Calculated properties

- ruthenium (0001) surface, bare before adsorption, with 4.0 × 10¹⁴ Cl atoms/cm² adsorbed, 0.76 nm² cell: r²SCAN+rVV10 (remark: this method missed its lab check on level shifts) electron work function 4.98 eV, change in surface work function compared with the surface before modification -0.10 eV
- clean molybdenum (110) surface, full inhibitor layer of FC6H4NH2 (bound by FC6H4NH2 → C6H5NF* + ½ H2), 1.54 nm² cell, 2.6 molecules per nm²: r²SCAN+rVV10 (remark: the full layer is bonded otherwise than a lone molecule) workfunction 3.69 eV
- atomic Ti adlayer on Al-terminated Al3Ti(110), 1.4 nm² cell: rev-vdW-DF2 φ (coverage 0.7 nm⁻²) 4.09 eV, Bader net charge per adsorbed species (mean) at 0.7/nm² 0.53 e
- C adlayer on the Rh(111) surface, 1.01 nm² cell: rev-vdW-DF2 φ (coverage 7.9 nm⁻²) 6.06 eV, Bader net charge per adsorbed species (mean) at 7.9/nm² -0.32 e, φ (coverage 8.9 nm⁻²) 6.06 eV, Bader net charge per adsorbed species (mean) at 8.9/nm² -0.30 e, φ (coverage 9.9 nm⁻²) 6.08 eV, Bader net charge per adsorbed species (mean) at 9.9/nm² -0.29 e